Hf0.5Zr0.5O2 with the monoclinic P21/c structure, Sr acceptors on 9.38% of the cation sublattice, O-site vacancies (4.69%) providing charge compensation, fully relaxed Zr15Hf14Sr3O61 supercell, one special quasi-random structure by DFT (LDA) (remark: not checked against measurements) -> energy relative to the polar orthorhombic Pca2_1 phase -18.8 meV per formula unit
antipolar orthorhombic (Pbca) HfO2 with Ca on 6.25% of the cation sites and Mo on 6.25% of the cation sites, stress-free, one quasi-random Hf28Ca2Mo2O64 cell by DFT (LDA) (remark: not checked against measurements) -> energy relative to the polar orthorhombic Pca2_1 phase -15.0 meV per formula unit
P42/nmc tetragonal ZrO2, Lu on 18.8% of cation sites, compensating O vacancies on 4.69% of O sites, fully relaxed Zr26Lu6O61 supercell, one special quasi-random structure by DFT-PBEsol (remark: the same calculation in r2SCAN+rVV10 missed its lab check; the polar phase is strongly distorted; nearer to cubic than to tetragonal) -> energy relative to the polar orthorhombic Pca2_1 phase -60.3 meV per formula unit
monoclinic (P21/c) ZrO2 with Sn on 6.25% of the cation sites, stress-free, one quasi-random Zr30Sn2O64 cell by DFT (LDA) (remark: not checked against measurements) -> energy relative to the polar orthorhombic Pca2_1 phase -34.6 meV per formula unit